the protolytic elimination of HF from HfH$_3$F + H$_2$ to form HfH$_4$ in the gas phase was studied in ωB97X-D3(BJ), where its r(Hf–H) for the bond formed in the first product equals 1.85 Å, its Mayer bond order (MBO) of the newly formed Hf–H bond in the first product equals 0.96, its Hf Hirshfeld charge (first product) equals 0.76 e, its new H–F bond length in the second product equals 0.93 Å and its MBO(H–F) for the new bond in the second product equals 0.97.
Within r2SCAN+rVV10, the etch step CHF3(g) → CF2 (near the surface, with no covalent bond to it) + F (on 2 Ga) + H (on 1 O) (CHF3 breaking its C-F bond) on clean (010) face of beta-Ga$_2$O$_3$ (A$_{cell}$ = 1.37 nm²) (remark: other bonds change too; the surface is metastable, as it has a lower form) is found to have a change in zero-point energy from the adsorbed reactant to the transition state of -0.17 eV and a ZPE correction to the transition-state energy relative to the separated reactants of -0.14 eV.
an O vacancy with added NH near the interface of amorphous SiO2 on monolayer MoS2 (1.8 Å into the amorphous SiO2 from interface 1) was studied in r2SCAN+rVV10 (remark: one site in one model; not checked against measurements), where its NH-radical binding energy (bound if >0), q = 0 before and after binding equals 6.97 eV, its binding energy (positive if bound) relative to a free NH radical (Fermi level at mid-gap of monolayer MoS2) equals 6.97 eV and its binding energy (positive if bound) relative to a free NH radical (Fermi level at the CBM of monolayer MoS2) equals 6.97 eV.
Within DFT (PBEsol), HfO$_2$ in the polar orthorhombic Pca2_1 structure with Al replacing 3.12% and Y replacing 3.12% of the cations, charge-balanced by vacancies on 1.56% of the O sites (stress-free, single Hf$_{30}$AlYO$_{63}$ special quasirandom structure, collective polarization reversal through the Pbcm intermediate with oxygen crossing the cation planes) (remark: the same calculation in r2SCAN+rVV10 missed its lab check; real films switch at far lower fields) is found to have an E$_c$,int from the path's maximum slope, forward direction of 16.1 MV/cm and a homogeneous-switching coercive field from the path's steepest slope, backward of 15.8 MV/cm.
Within HISS, the (Ba$_\text{Hf}$ + H$_\text{i}$) complex in monoclinic hafnium oxide (space group P2$_1$/c, No. 14) (M$_{tot}$ = 1 μ_B at q = 0, M$_{tot}$ = 0 μ_B at q = -1, metastable state at q = -1) (remark: one charge is never the lowest (negative U); such values missed their lab check) is found to have a vertical transition energy for radiative electron capture, initial charge state 0 of 2.95 eV and a vertical optical transition energy for electron ionization at q = -1 of 6.13 eV.
Within DFT (r2SCAN), an O atom (bonded to 3 Ga; 2.72 Å from the defect) at interstitial H (charge -1; as H on metal; nearest metals Zn at 1.7 Å, Ga at 1.7 Å, Zn at 2.8 Å, Ga at 3.1 Å and Ga at 3.1 Å) in amorphous Ga-Zn-O with Ga:Zn = 5:1 (remark: not checked against measurements; a learned potential made the glass; usually not the lowest form at this charge; without the cell's charged background, about 0.2 eV higher per unit of positive charge; with the core hole its sign may differ) is found to have an initial-state ΔBE(O 1s) vs. the O mean in the defect-free film of -0.39 eV and an O 1s BE shift (initial state only, same atom, defective minus pristine) of -0.10 eV.
Zn interstitial migration in vanadium aluminum carbide (V$_2$AlC) (space group P6$_3$/mmc, No. 194) was studied in DFT (r2SCAN), where its m_Zn at the TS equals 0 Bohr magnetons, its defect relaxation volume in the saddle-point configuration equals 14.5 Å^3, its minimum Zn-Al distance at the transition state equals 2.17 Å and its minimum Zn-V distance at the transition state equals 2.46 Å.
Within r2SCAN+rVV10, the reaction HI(g) → I(surface) + 1/2 H2(g) on initially bare Ru(10-10), after adsorbing 1.1 I per nm² (0.92 nm² cell) (remark: this method missed its lab check; r2SCAN+rVV10's magnetism here may be an artefact) is found to have a cumulative average reaction energy up to this coverage, starting from zero of -2.54 eV.
the reaction of aqueous HF$_2$⁻ with Si(SiH$_3$)$_3$-Br (a cluster model of Si after halogen etching) that breaks the Si-Br bond (4 added explicit waters, c(etchant) = 1 mol/L, along the associative path) was studied in ωB97M-V/C-PCM//B3LYP-D4 (remark: this method missed its lab check; rough, as its top isn't a saddle), where its ΔG‡(25 °C, largest rise from reactants or any earlier minimum) equals 20.7 kJ mol⁻¹ and its common logarithm of the transition-state theory (TST) rate per bond per second in 1 molar etchant at 25 °C equals 9.2.
Within PBEsol ΔSCF on r2SCAN geometries, the (Ga$_\text{Ge}$ + V$_\text{Ge}$) complex in germanium-I (at the measured lattice, charge -1, atom: Ge with 1 Ga at 2.42 Å and 3 Ge at 2.44 to 2.47 Å, 2.4 Å from the defect) (remark: such values missed their lab check; the ground state's spin is unsure; one k-point can split like atoms by about 0.3 eV) is found to have a Ge 2p binding energy shift with respect to the pristine bulk of -0.41 eV.
The (Ga$_\text{Mg}$ + V$_\text{O}$) complex in periclase (magnesium oxide) (in the q = +1 charge state) was studied in DFT (r2SCAN), where its Mg Bader charge averaged over 4 atoms located 2.4 Å from the center of the defect equals 1.66 e, its O Bader charge averaged over 4 atoms located 2.4 Å from the center of the defect equals -1.60 e, its Bader charge of one O atom 3.1 Å from the defect center (lower value of the 2 types at that distance) equals -1.68 e, its Bader charge on a single O atom at 3.1 Å from the defect centre, the higher of 2 distinct values there equals -1.61 e, its net Bader charge of one magnesium atom located 3.1 Å from the centre of the defect equals 1.66 e and its O Bader charge averaged over 4 atoms located 3.7 Å from the center of the defect equals -1.68 e.
Within r2SCAN on HSE06 geometries, the Ag$_\text{Si}$ defect in 3C-silicon carbide (3C structure, net charge -1, electron spin 1, approximate point group C3v) is found to have a sum of Ag atomic spin populations of 0.33 electrons, a sum of C atomic spin populations of 1.54 electrons and a sum of Si atomic spin populations of 0.13 electrons.
An ordered monolayer of the amine C6H7N (R-NH2 → RNH2*, R = phenyl) on pristine (10$\bar{1}$0) face of AlN (4.32 × 10¹⁴ molecules/cm², 2 per cell) was studied in rev-vdW-DF2 (remark: this kind of calculation missed its lab check; protons moved, so the layer isn't quite the equation's product), where its monolayer thickness (top atom of the uncoated surface to top atom of the molecules, excluding H) equals 5.1 Å.
The (B$_\text{Si}$ + Pt$_\text{Si}$) complex in diamond cubic silicon (space group Fd$\bar{3}$m, No. 227) (N↑ − N↓ equivalent to 1 μB at q = 0 and 0 μB at q = -1) was studied in DFT (r2SCAN) (remark: this method missed its lab check), where its transition level ε(−1/0) measured from the VBM equals 0.55 eV and its transition level ε(−1/0) measured down from the CBM equals 0.22 eV.
Within DFT (PBEsol), aluminum antimonide (AlSb) (space group F$\bar{4}$3m, No. 216) (stretched along [100], otherwise unconstrained) is found to have a true axial stress σ$_t$ under 30% tensile strain of 14.2 GPa and a true axial stress σ$_t$ under 32.5% tensile strain of 12.9 GPa.
Within HSE06 on r2SCAN+rVV10 geometries, rock-salt Al$_{0.67}$Sc$_{0.33}$N co-doped with 8.33 at.% Mg and 8.33 at.% Si (cation basis) (σ = 0, single SQS configuration, Al$_{24}$Sc$_{16}$Si$_4$Mg$_4$N$_{48}$) (remark: not checked against measurements) is found to have a highest occupied level relative to that of the wurtzite phase, aligned at the anions of 0.78 eV and a conduction band edge position relative to the wurtzite conduction band edge, aligned at the anions of -0.59 eV.